First-principles data

lead fluoroiodide (No. 129) | DFT-HSE06 | theoretical bandgap energy: 2.63 eV
RhPd6Au (No. 123) | DFT-HSE06 | theoretical bandgap energy: 0.00 eV
KMoSbO6 (No. 46) | DFT-r2SCAN | theoretical bandgap energy: 2.88 eV
SrLaAgSe3 (No. 11) | DFT-HSE06 | theoretical bandgap energy: 1.95 eV
Nb3SBr6Cl (No. 156) | r2SCAN+rVV10 | theoretical bandgap energy: 0.96 eV
Ba2IrSnN (No. 123) | DFT-HSE06 | theoretical bandgap energy: 0.00 eV
Pd8P2Te (No. 12) | DFT-HSE06 | theoretical bandgap energy: 0.00 eV
Ba4Pb2Zn4B14O31 (No. 1) | DFT-HSE06 | theoretical bandgap energy: 4.93 eV
BaSr7Mn3Ti5O24 (No. 8) | DFT-HSE06 | theoretical bandgap energy: 1.95 eV
La3Ir7Pd2 (No. 166) | DFT-r2SCAN | theoretical bandgap energy: 0.00 eV
Cs2PbBr2Cl4 (No. 139) | DFT-HSE06 | theoretical bandgap energy: 1.76 eV
EuYbCd2Sn2 (No. 156) | DFT-r2SCAN | theoretical bandgap energy: 0.00 eV
LiAg3Br4 (No. 121) | DFT-HSE06 | theoretical bandgap energy: 3.07 eV
Li3NiOF3 (No. 123) | DFT-HSE06 | theoretical bandgap energy: 4.62 eV
STGS (No. 150) | DFT-HSE06 | theoretical bandgap energy: 5.82 eV
Li2MnV(P2O7)2 (P1) | DFT-HSE06 | theoretical bandgap energy: 2.11 eV